Simulation summary

Crystal & Symmetry & Theory & Computed energy band gap [eV] & experiment \\
\hline
UAsTe & I4/mmm & N12-SX & 0.00 & band gap 0 eV (UGeTe type, metallic, no gap) \\
Ti$_4$PbSn & P-6m2 & DFT (PBEsol) & 0.00 & - \\